| Compound | Space group | Case | Functional | Result |
|---|---|---|---|---|
| AuPt4 (100) | I4/m | d_slab = 9.4 Å | EAM (force field) | surface energy σ 1.36 J/m^2 |
| CsLi2BiBr6 | R-3 | Ge substituting for Bi, 1 in 4 | r2SCAN+rVV10 | ΔE_sub 1.56 eV |